First-principles data

## amorphous (Zr0.42Te0.58)O2
r2SCAN+rVV10 results
remark: a learned potential made the glass
electronic dielectric constant ε_el: 4.33
static permittivity ε_s: 18.1

## amorphous Al28.7P8.1O63.2
r2SCAN+rVV10 results
remark: a learned potential made the glass
electronic dielectric constant ε_el: 2.59
static permittivity ε_s: 6.60

## amorphous Si25.1P7.1O67.8
r2SCAN+rVV10 results
remark: a learned potential made the glass
electronic dielectric constant ε_el: 2.22
static permittivity ε_s: 4.32

## amorphous silicon-tellurium-selenium (34 at.% Si, 29 at.% Te and 37 at.% Se)
r2SCAN+rVV10 results
remark: a learned potential made the glass
electronic dielectric constant ε_el: 6.00
static permittivity ε_s: 7.88

## amorphous Si26.7Sr8.6Al5.8O35.3N23.6
r2SCAN+rVV10 results
remark: a learned potential made the glass
electronic dielectric constant ε_el: 3.04
static permittivity ε_s: 8.64

## amorphous arsenic-selenium (33 at.% As and 67 at.% Se)
r2SCAN+rVV10 results
remark: a learned potential made the glass
electronic dielectric constant ε_el: 8.04
static permittivity ε_s: 10.5

## amorphous Pb11.6Zn6.8La4Te17.7O59.8
r2SCAN+rVV10 results
remark: a learned potential made the glass
electronic dielectric constant ε_el: 4.50
static permittivity ε_s: 21.8

## amorphous germanium-arsenic-selenium (35 at.% Ge, 30 at.% As and 35 at.% Se)
r2SCAN+rVV10 results
remark: a learned potential made the glass
electronic dielectric constant ε_el: 11.3
static permittivity ε_s: 16.1

## amorphous Zn14.6Sn12.1Ga11.7In2O59.5
r2SCAN+rVV10 results
remark: a learned potential made the glass
electronic dielectric constant ε_el: 4.09
static permittivity ε_s: 14.0

## amorphous La39.2Zr4.4O34.4N22
r2SCAN+rVV10 results
remark: a learned potential made the glass
electronic dielectric constant ε_el: 5.56
static permittivity ε_s: 27.3

## amorphous indium-silicon-tellurium (17 at.% In, 22 at.% Si and 61 at.% Te)
r2SCAN+rVV10 results
remark: a learned potential made the glass
electronic dielectric constant ε_el: 9.76
static permittivity ε_s: 15.4

## amorphous Pb9.8O62.9Bi2.8Si24.5
r2SCAN+rVV10 results
remark: a learned potential made the glass
electronic dielectric constant ε_el: 2.95
static permittivity ε_s: 9.54